Au adatom on a freestanding GaSe monolayer was studied in dielectric-dependent range-separated hybrid r2SCAN (remark: such values missed their lab check), where its transition level above valence band (+1/0) equals 1.50 eV, its transition level below conduction band (+1/0) equals 2.24 eV, its transition level relative to the vacuum level (+1/0) equals -5.30 eV, its transition level above valence band (0/-1) equals 2.99 eV, its transition level below conduction band (0/-1) equals 0.74 eV and its transition level relative to the vacuum level (0/-1) equals -3.80 eV.
Within PBEsol, the band of the bend of SiH bonded to three Si (2 modes per cell) at the reacting site before the step SiH2Cl* → SiH* + HCl(g) (at two bonded surface atoms (Ge-SiH2Cl and Ge-H)) on otherwise H-terminated Si(110) (in-plane cell area of 1.3 nm²) (remark: not checked against measurements) is found to have an infrared intensity (per cell, field normal to the surface) of 1.3 km/mol.
the breaking of the silicon–oxygen bond of Si(OH)2F-OSi(OH)3, a cluster mimicking SiO2, by the F⁻ anion with the NH4⁺ cation in water (associative reaction path, 1 M etchant as a preformed complex, 3 added explicit waters) was studied in ωB97M-V/SMD//B3LYP-D4 (remark: this method missed its lab check), where its Gibbs energy barrier at 25 °C (largest rise from the reactants or any minimum reached first) equals 59.3 kJ/mol and its log10 of the Eyring rate per bond in s⁻¹ (25 °C, 1 mol/L of preassociated etchant) equals 2.4.
Within HSE06, the F_i defect in Al2MgO4 spinel (remark: the guest may have taken a host atom's site; this charge state isn't settled) is found to have a distance from the F atom to its nearest neighbour, Al (charge +2) of 1.97 Å.